First-principles data

hydroxylated rutile SnO2(110), with 4.7 terminal OH and 4.7 bridging OH per nm², after adsorbing 4.7 HCl per nm², periodic surface cell, 1.29 nm² in area; r2SCAN+rVV10 (remark: from a provisional projection; sensitive to the slab's thickness); average Cl–Sn ICOHP of added Cl bonded to 1 Sn -4.88 eV; average Cl–Sn ICOBI of added Cl atoms coordinated to 1 Sn 0.64